Simulation summary

Formula, Space group, System, Functional, Remark, Surface energy [J/m²]
GdCo2Ni2B (021) surface, No. 65, -, r²SCAN, -, 2.0
Y2MgCu2 (111) surface, No. 127, -, r²SCAN, -, 1.2
LiBiMgO4 (101) surface, No. 74, -, r²SCAN, may be polar, 1.0
Zn17W18TcN36, Cm, (111) surface, r²SCAN, perhaps lowered by a distortion, 2.1
naldrettite (Pd2Sb), -, (130)-oriented surface, r²SCAN, -, 0.9
CuCrP2Te6 (001) surface, No. 5, -, r2SCAN+rVV10, -, 0.1
La3AgSnS7, P63, (10-12) surface, r²SCAN, -, 0.7
MnFeCo2, P4/mmm, (221) surface, r²SCAN, -, 2.7